First-principles data

| formula | space group | case | experiment | method | remark | result |
|---|---|---|---|---|---|---|
| Ba3SiO5 (tribarium silicate) | I4/mcm, tetragonal | nickel replacing silicon (NiSi), on 1 of 4 sublattice sites | - | r2SCAN meta-GGA | - | a-axis lattice constant 7.285 angstrom; c 11.38 angstrom; average distance from the dopant site to its 4 nearest neighbors 1.796 angstrom; relative change in volume per atom 0.516 % |
| CdHgS3Zn | Pmm2, orthorhombic | gallium replacing zinc (GaZn) (site 2 of 2), on 1 of 4 sublattice sites | - | r2SCAN meta-GGA | - | a-axis lattice constant 4.019 angstrom; lattice constant b 12.22 angstrom; c 5.825 angstrom; average distance from the dopant site to its 4 nearest neighbors 2.325 angstrom; relative change in volume per atom 1.625 % |
| Ge2Lu2Mg | P4/mbm, tetragonal | gallium replacing germanium (GaGe), on 1 of 12 sublattice sites | - | r2SCAN meta-GGA | - | a-axis lattice constant 7.109 angstrom; c 4.143 angstrom; average distance from the dopant site to its 9 nearest neighbors 2.872 angstrom; relative change in volume per atom 0.318 % |
| AuPd8Sn6 | R-3, rhombohedral | platinum replacing palladium (PtPd) (12-fold site), on 1 of 16 sublattice sites | - | r2SCAN meta-GGA | - | a-axis lattice constant 7.807 angstrom; c 16.46 angstrom; average distance from the dopant site to its 12 nearest neighbors 2.972 angstrom; relative change in volume per atom -0.011 % |
| DyO2Rb | R-3m, rhombohedral | - | a = 3.48, c = 19.4 Å (α-NaFeO2 type) | DFT (PBEsol) | - | a-axis lattice constant 3.461 angstrom; c 19.32 angstrom |
| Au2BaGa2 | I4/mmm, tetragonal | palladium replacing gold (PdAu), on 1 of 10 sublattice sites | - | r2SCAN meta-GGA | - | a-axis lattice constant 4.560 angstrom; c 11.10 angstrom; average distance from the dopant site to its 5 nearest neighbors 2.596 angstrom; relative change in volume per atom -0.537 % |
| Cd2Hg2Se3Te | R3m, rhombohedral | - | - | r2SCAN meta-GGA | - | a-axis lattice constant 4.438 angstrom; c 43.34 angstrom |
| alpha-cristobalite germanium oxide | - | cadmium replacing germanium (CdGe), with 12.5% cadmium | - | DFT (PBEsol) | - | a-axis lattice constant 5.011 angstrom; c 7.329 angstrom; average distance from the dopant site to its 4 nearest neighbors 2.076 angstrom; relative change in volume per atom 2.921 % |
| AlC2Zr3 MAX phase | - | calcium replacing zirconium (CaZr) (6-fold site), on 1 of 18 sublattice sites | - | r2SCAN meta-GGA | - | a-axis lattice constant 3.349 angstrom; c 20.05 angstrom; average distance from the dopant site to its 6 nearest neighbors 2.509 angstrom; relative change in volume per atom 1.418 % |
| chalcopyrite CuGaTe2 | I-42d | Pb substituting for Cu, under +2% of biaxial strain in the (001) plane, 1 in 8 | - | DFT (PBEsol) | - | a-axis lattice constant 6.104 angstrom; c 12.10 angstrom; average distance from the dopant site to its 4 nearest neighbors 3.034 angstrom; relative change in volume per atom 3.677 % |
| SrTeO3 | P21/c | P substituting for O (site 3 of 3), 1 in 24 | - | r2SCAN meta-GGA | - | a-axis lattice constant 6.974 angstrom; lattice constant b 7.163 angstrom; c 8.835 angstrom; mean separation between the doped site and its nearest neighbour (NN) 2.402 angstrom; relative change in volume per atom 4.273 % |
| NiPt14V | P4/mmm, tetragonal | - | - | r2SCAN meta-GGA | - | a-axis lattice constant 5.499 angstrom; c 7.881 angstrom |
| In2S3 (indium sulphide) | P1, triclinic | tellurium replacing sulfur (TeS) (site 2 of 3), on 1 of 21 sublattice sites | - | rVV10 | - | a-axis lattice constant 3.878 angstrom; lattice constant b 3.933 angstrom; c 9.321 angstrom; average distance from the dopant site to its 3 nearest neighbors 2.938 angstrom; relative change in volume per atom 1.754 % |
| AgSbSe | Pnma | - | - | r2SCAN meta-GGA | - | a-axis lattice constant 12.83 angstrom; lattice constant b 4.337 angstrom; c 6.368 angstrom; ρ_calc 5.785 g cm⁻³; average nearest-neighbor distance 2.594 angstrom; shortest interatomic distance 2.570 angstrom |
| C3Cu2S3 | P-1, triclinic | ruthenium replacing copper (RuCu) (site 1 of 3), on 1 of 8 sublattice sites | - | r2SCAN meta-GGA | - | a-axis lattice constant 3.914 angstrom; lattice constant b 8.200 angstrom; c 8.450 angstrom; average distance from the dopant site to its 4 nearest neighbors 2.269 angstrom; relative change in volume per atom 1.345 % |
| tetragonal yttrium dicarbide | - | chlorine replacing carbon (ClC), on 1 of 16 sublattice sites | - | r2SCAN meta-GGA | - | a-axis lattice constant 3.740 angstrom; c 6.244 angstrom; mean separation between the doped site and its nearest neighbour (NN) 1.867 angstrom; relative change in volume per atom 4.450 % |
| AlCuRh14 | P4/mmm, tetragonal | - | - | r2SCAN meta-GGA | - | a-axis lattice constant 5.364 angstrom; c 7.570 angstrom |
| CaV2O5 | Pmmn | Fe substituting for Ca, 1 in 4 | - | HSE06 hybrid DFT | not the ground state | a-axis lattice constant 3.552 angstrom; lattice constant b 11.35 angstrom; c 5.013 angstrom; average distance from the dopant site to its 8 nearest neighbors 2.445 angstrom; relative change in volume per atom -0.538 % |
| wolframite-type GaTaO4 | P2/c | C substituting for O (next to 2 Ga and 1 Ta), 3.12% C | - | HSE06 hybrid DFT | - | a-axis lattice constant 4.573 angstrom; lattice constant b 5.644 angstrom; c 4.990 angstrom; average distance from the dopant site to its 3 nearest neighbors 1.844 angstrom; relative change in volume per atom 1.283 % |
| GeNi5Sn | P4/mmm, tetragonal | - | - | r2SCAN meta-GGA | - | a-axis lattice constant 3.730 angstrom; c 6.424 angstrom |
| Bi2Te3-type indium sesquitelluride | - | gold replacing indium (AuIn), with 7.14% gold | - | r²SCAN+D3(BJ) | - | a-axis lattice constant 4.246 angstrom; c 29.34 angstrom; average distance from the dopant site to its 6 nearest neighbors 2.845 angstrom; relative change in volume per atom -1.017 % |
| AlPS2Se2 | P222, orthorhombic | - | - | r²SCAN+D3(BJ) | - | a-axis lattice constant 5.662 angstrom; lattice constant b 5.928 angstrom |
| GaSrZn | Imm2, orthorhombic | - | - | r2SCAN meta-GGA | - | a-axis lattice constant 4.628 angstrom; lattice constant b 7.665 angstrom; c 7.958 angstrom |
| Cr3Si-type PtTi3 | - | cadmium replacing titanium (CdTi), with 8.33% cadmium | - | r2SCAN meta-GGA | - | a-axis lattice constant 5.045 angstrom; average distance from the dopant site to its 14 nearest neighbors 2.950 angstrom; relative change in volume per atom 1.350 % |
| AgCl3Mg | P-31m, trigonal | - | - | r2SCAN meta-GGA | - | a-axis lattice constant 6.606 angstrom; c 6.086 angstrom |
| HfZr2Cu | P4/mmm | Ta substituting for Hf, 1 in 8 | - | r2SCAN meta-GGA | - | a-axis lattice constant 3.161 angstrom; c 7.952 angstrom; average distance from the dopant site to its 12 nearest neighbors 3.121 angstrom; relative change in volume per atom -0.635 % |
| InPd | Pm-3m, cubic | yttrium replacing indium (YIn), on 1 of 16 sublattice sites | - | r2SCAN meta-GGA | - | a-axis lattice constant 3.282 angstrom; average distance from the dopant site to its 8 nearest neighbors 2.902 angstrom; relative change in volume per atom 1.317 % |
| NbSe8W3 | Pmm2, orthorhombic | arsenic replacing selenium (AsSe) (site 2 of 4), on 1 of 16 sublattice sites | - | r²SCAN+D3(BJ) | - | a-axis lattice constant 3.344 angstrom; lattice constant b 12.83 angstrom; c 5.795 angstrom; average distance from the dopant site to its 3 nearest neighbors 2.534 angstrom; relative change in volume per atom -0.546 % |
| Ca20PbSb11 | Amm2, orthorhombic | - | - | r2SCAN meta-GGA | - | a-axis lattice constant 13.96 angstrom; lattice constant b 15.76 angstrom; c 9.079 angstrom |
| Bi2HfO6Sr | R3, rhombohedral | - | - | HSE06 hybrid DFT | - | a-axis lattice constant 6.003 angstrom; c 15.23 angstrom |
| Cl4K2O2Os | I4/mmm, tetragonal | - | a = 7, c = 8.77 Å (S1_2) | HSE06 hybrid DFT | - | a-axis lattice constant 7.129 angstrom; c 8.849 angstrom |
| GaNi2Y2 | Immm, orthorhombic | - | - | r2SCAN meta-GGA | - | a-axis lattice constant 4.171 angstrom; lattice constant b 5.324 angstrom; c 8.267 angstrom; ρ_calc 6.601 g cm⁻³; average nearest-neighbor distance 2.636 angstrom; shortest interatomic distance 2.480 angstrom |